DFT results

Calculations on tin replacing zinc in Mg₆IrZn (space group I4/mmm) (1/9 substitution) with r2SCAN (remark: doubtful) yield a substitutional energy of 0.7 eV.
With r2SCAN+rVV10, we obtain for molybdenum dichloride dioxide (MoO₂Cl₂) (space group Pmc2₁) a computed band gap of 2.4 eV.
With HSE06, we obtain for Sn substituting for Pb (6-fold site) in PbS (space group P21/m) (1 in 16) a computed maximum bandgap in the neighbourhood of the Fermi energy of 1.375 eV and a computed E_gap (HOMO-LUMO) of 1.375 eV. Experimentally, undoped PbS (NaCl type, Fm-3m) has a band gap of 0.42 eV.
Calculations on a neutral magnesium vacancy in Mg₂Pt₃Si (space group R3̄m) (relative to the pure elements, supercell of 24 atoms) with r2SCAN yield a defect formation energy of 1.8 eV.